Simulation summary

| Compound | Symmetry | Case | Method | Remark | Result |
|---|---|---|---|---|---|
| wurtzite GaN | P63mc, no. 186 | complex of a missing Ga atom and Si at the Ga position (v_Ga–Si_Ga), net magnetization 2 μB (q = 0), 1 μB (q = -1) | DD-r2SCAN | the spin is unsure | mass-weighted structural difference ΔQ = (Σ m_i ΔR_i²)^½ between charge states 0 and -1 1.74 amu^½ Å; largest atomic displacement between the 0 and -1 charge states 0.11 Å |
| α-Al2O3 | R-3c, no. 167 | Pt at the Al position (Pt_Al), net magnetization 0 μB (q = +1), 1 μB (q = 0) | HSE | - | mass-weighted structural difference ΔQ = (Σ m_i ΔR_i²)^½ between charge states +1 and 0 1.65 amu^½ Å; largest atomic displacement between the +1 and 0 charge states 0.20 Å |
| zinc-blende InP | F-43m, no. 216 | P interstitial (P_i), net magnetization 1 μB (q = 0), 0 μB (q = -1) | HSE | - | mass-weighted structural difference ΔQ = (Σ m_i ΔR_i²)^½ between charge states 0 and -1 7.97 amu^½ Å; largest atomic displacement between the 0 and -1 charge states 0.40 Å |
| interstitial oxygen near the SiO2/Si(111) heterointerface | - | 0.7 Å on the Si side of interface 1, coordinated by 2 Si at charge 0 and by 2 Si at charge -2 | HSE | one site in one model; one charge is only metastable; its rebonding leaves an atom further out short of a bond; this method missed its lab check; includes rebonding | mass-weighted atomic displacement on charge capture or emission, ΔQ (0/-2) 11.3 amu^½ Å |
| α-quartz SiO2 | P3221 | Ga on Si's site next to Zr on Si's site, net spin 2 μB at charge +1 and 1 μB at charge 0, in a metastable form at charge 0 | HSE | it has rearranged away from the named sites; the same atoms are lower as another defect | mass-weighted structural difference ΔQ = (Σ m_i ΔR_i²)^½ between charge states +1 and 0 14.41 amu^½ Å; largest atomic displacement between the +1 and 0 charge states 1.29 Å |
| O vacancy near the interface of HfO2/SiO2 on the Si(110) substrate | - | in amorphous SiO2, 1.9 Å from interface 1 with the upper Si(110) face, site coordinated by 2 Si | HSE | one site in one model; one charge is only metastable; the defect moves or rebonds away from this site; not converged with the cell's size; this method missed its lab check; includes rebonding | mass-weighted atomic displacement on charge capture or emission, ΔQ (+2/0) 24.7 amu^½ Å |
| tetragonal ZrSiO4 | I41/amd, no. 141 | missing Zr atom (v_Zr), net magnetization 1 μB (q = -3), 0 μB (q = -4) | r²SCAN | one charge is never the lowest (negative U) | mass-weighted structural difference ΔQ = (Σ m_i ΔR_i²)^½ between charge states -3 and -4 1.67 amu^½ Å; largest atomic displacement between the -3 and -4 charge states 0.10 Å |
| monoclinic ZrO2 | P21/c, no. 14 | N at the O position (N_O), O site, CN = 3 (Zr), d_avg = 2.09 Å, M = 1 μB (q = +2), 0 μB (q = +1), metastable at q = +2 | HISS | one charge is never the lowest (negative U) | mass-weighted structural difference ΔQ = (Σ m_i ΔR_i²)^½ between charge states +2 and +1 2.17 amu^½ Å; largest atomic displacement between the +2 and +1 charge states 0.18 Å |
| monoclinic HfO2 | - | complex of Si at the Hf position and Nb at the Hf position (Si_Hf–Nb_Hf), spin state with total moment 1 μB for defect charge 0 and 2 μB for defect charge -1, metastable form of the defect at charge -1 | DD-r2SCAN | - | mass-weighted structural difference ΔQ = (Σ m_i ΔR_i²)^½ between charge states 0 and -1 1.51 amu^½ Å; largest atomic displacement between the 0 and -1 charge states 0.14 Å |
| diamond cubic Si | Fd-3m | S on Si's site next to Te on Si's site, net spin 1 μB at charge +1 and 0 μB at charge 0 | DD-r2SCAN | depends on the cell's size | mass-weighted structural difference ΔQ = (Σ m_i ΔR_i²)^½ between charge states +1 and 0 0.50 amu^½ Å; largest atomic displacement between the +1 and 0 charge states 0.03 Å |
| As-vacancy defect close to the HfO2-on-InAs(001) interface (InAs termination: In) | - | InAs side of interface 1 (upper cation-terminated (001) face, against HfO2), 8.1 Å deep, coordinated by 4 In | HSE | one site in one model; one charge is only metastable; this method missed its lab check; includes rebonding | mass-weighted atomic displacement on charge capture or emission, ΔQ (+1/-1) 22.8 amu^½ Å |
| O vacancy near the interface of nitrided SiO2 on 4H-SiC(11-20) | - | a-SiO2 side, 0.6 Å from interface 1, site with 2 Si nearest neighbors | HSE | one site in one model; this method missed its lab check; includes rebonding | mass-weighted atomic displacement on charge capture or emission, ΔQ (+2/0) 6.8 amu^½ Å |
| wurtzite AlN | - | complex of a missing Al atom and S at the N position (v_Al–S_N), spin state with total moment 2 μB for defect charge 0 and 1 μB for defect charge -1, metastable form of the defect at charge -1 | r²SCAN | - | mass-weighted structural difference ΔQ = (Σ m_i ΔR_i²)^½ between charge states 0 and -1 1.16 amu^½ Å; largest atomic displacement between the 0 and -1 charge states 0.11 Å |
| C | Fd-3m | O on C's site next to a vacancy of C, net spin 3 μB at charge -1 and 2 μB at charge -2 | DD-r2SCAN | the spin is unsure | mass-weighted structural difference ΔQ = (Σ m_i ΔR_i²)^½ between charge states -1 and -2 0.70 amu^½ Å; largest atomic displacement between the -1 and -2 charge states 0.16 Å |
| 3C-SiC | F-43m, no. 216 | Au at the Si position (Au_Si), net magnetization 2 μB (q = +1), 3 μB (q = 0) | DD-r2SCAN | - | mass-weighted structural difference ΔQ = (Σ m_i ΔR_i²)^½ between charge states +1 and 0 0.56 amu^½ Å; largest atomic displacement between the +1 and 0 charge states 0.05 Å |
| diamond-cubic Ge | Fd-3m, no. 227 | complex of a vacancy and a substitutional As dopant (v_Ge–As_Ge), net magnetization 0 μB (q = -1), 1 μB (q = -2) | HSE | the spin is unsure; depends on the cell's size | mass-weighted structural difference ΔQ = (Σ m_i ΔR_i²)^½ between charge states -1 and -2 2.64 amu^½ Å; largest atomic displacement between the -1 and -2 charge states 0.12 Å |
| rutile GeO2 | - | Au at the Ge position (Au_Ge), spin state with total moment 0 μB for defect charge +1 and 1 μB for defect charge 0, metastable form of the defect at charge 0 | HISS | - | mass-weighted structural difference ΔQ = (Σ m_i ΔR_i²)^½ between charge states +1 and 0 1.42 amu^½ Å; largest atomic displacement between the +1 and 0 charge states 0.16 Å |
| zinc-blende CdTe | F-43m | Re on Cd's site, net spin 1 μB at charge +2 and 0 μB at charge +1 | HSE | - | mass-weighted structural difference ΔQ = (Σ m_i ΔR_i²)^½ between charge states +2 and +1 2.90 amu^½ Å; largest atomic displacement between the +2 and +1 charge states 0.10 Å |
| β-Si3N4 | - | complex of a missing N atom and Hf at the Si position (v_N–Hf_Si), N site, CN = 3 (Si), d_avg = 1.73 Å, M = 0 μB (q = +3), 1 μB (q = +2), metastable at q = +2 | HSE | one charge is never the lowest (negative U) | mass-weighted structural difference ΔQ = (Σ m_i ΔR_i²)^½ between charge states +3 and +2 4.55 amu^½ Å; largest atomic displacement between the +3 and +2 charge states 0.72 Å |
| cassiterite (SnO2) | - | Rh at the Sn position (Rh_Sn), net magnetization 2 μB (q = +1), 1 μB (q = 0) | r²SCAN | - | mass-weighted structural difference ΔQ = (Σ m_i ΔR_i²)^½ between charge states +1 and 0 1.14 amu^½ Å; largest atomic displacement between the +1 and 0 charge states 0.04 Å |
| interstitial O near the interface of amorphous HfO2 on amorphous Al2O3 | - | 5.8 Å into the amorphous HfO2 from interface 1, bonded to 3 Hf + 1 O at charge +2, bonded to 4 Hf at charge -2 | HSE | one site in one model; includes a wider rearrangement of the stack; the defect moves or rebonds away from this site; not converged with the cell's size; its depth differs with its charge; this method missed its lab check; includes rebonding | mass-weighted atomic displacement on charge capture or emission, ΔQ (0/-2) 32.2 amu^½ Å |
| O-vacancy defect near the interface between Si4O5N2 and Si(001) | - | a-Si4O5N2 side, 4.8 Å from interface 2, site with 2 Si nearest neighbors | HSE | one site in one model; one charge is only metastable; its rebonding leaves an atom further out short of a bond; not converged with the cell's size; this method missed its lab check; includes rebonding | mass-weighted atomic displacement on charge capture or emission, ΔQ (+2/0) 17.8 amu^½ Å |
| monoclinic Ga2O3 | - | complex of a missing O atom and Sn at the Ga position (v_O–Sn_Ga), mean bond lengths 1.84 Å to the 4 O neighbours of the Ga site and 1.91 Å to the 3 Ga neighbours of the O site, net magnetization 1 μB at charge +2 and 0 μB at charge +1, metastable configuration of charge +2 | DD-r2SCAN | one charge is never the lowest (negative U); the pair isn't bound at some charges | mass-weighted structural difference ΔQ = (Σ m_i ΔR_i²)^½ between charge states +2 and +1 3.35 amu^½ Å; largest atomic displacement between the +2 and +1 charge states 0.24 Å |
| cubic Y2O3 | - | vanadium at the Y position, Y sublattice position coordinated by 6 O atoms, mean separation 2.28 Å, total spin magnetization 0 μB (charge state +2), 1 μB (charge state +1) | DD-r2SCAN | - | mass-weighted structural difference ΔQ = (Σ m_i ΔR_i²)^½ between charge states +2 and +1 3.27 amu^½ Å; largest atomic displacement between the +2 and +1 charge states 0.23 Å |
| anatase TiO2 | - | Fe at the Ti position (Fe_Ti), net magnetization 3 μB (q = +1), 4 μB (q = 0) | DD-r2SCAN | the same atoms are lower as another defect | mass-weighted structural difference ΔQ = (Σ m_i ΔR_i²)^½ between charge states +1 and 0 1.42 amu^½ Å; largest atomic displacement between the +1 and 0 charge states 0.11 Å |
| Ga_As near the Al2O3/cation-terminated In0.5Ga0.5As(001) interface | - | site bound to 2 Ga and 2 In in In0.5Ga0.5As, 0.7 Å from interface 2, where its lower cation-terminated (001) face meets Al2O3 | HSE | one site in one model; includes a wider rearrangement of the stack; the defect moves or rebonds away from this site; not converged with the cell's size; this method missed its lab check; includes rebonding | mass-weighted atomic displacement on charge capture or emission, ΔQ (+2/0) 10.2 amu^½ Å |
| hexagonal La2O3 | - | C at the La position (C_La), net magnetization 1 μB (q = -4), 0 μB (q = -5) | r²SCAN | the same atoms are lower as another defect; an unsure charge correction | mass-weighted structural difference ΔQ = (Σ m_i ΔR_i²)^½ between charge states -4 and -5 4.10 amu^½ Å; largest atomic displacement between the -4 and -5 charge states 0.39 Å |
| HfZrO4 | Pc, no. 7 | interstitial N (N_i), spin state with total moment 0 μB for defect charge +3 and 1 μB for defect charge +2, metastable form of the defect at charge +2 | r²SCAN | - | mass-weighted structural difference ΔQ = (Σ m_i ΔR_i²)^½ between charge states +3 and +2 6.51 amu^½ Å; largest atomic displacement between the +3 and +2 charge states 0.98 Å |
| MgO | Fm-3m | vacancy of Mg, net spin 2 μB at charge 0 and 1 μB at charge -1 | DD-r2SCAN | - | mass-weighted structural difference ΔQ = (Σ m_i ΔR_i²)^½ between charge states 0 and -1 1.70 amu^½ Å; largest atomic displacement between the 0 and -1 charge states 0.16 Å |
| zinc-blende GaAs | F-43m, no. 216 | complex of a missing As atom and Zn at the Ga position (v_As–Zn_Ga), net magnetization 0 μB (q = +2), 1 μB (q = +1) | r²SCAN | one charge is never the lowest (negative U) | mass-weighted structural difference ΔQ = (Σ m_i ΔR_i²)^½ between charge states +2 and +1 5.53 amu^½ Å; largest atomic displacement between the +2 and +1 charge states 0.55 Å |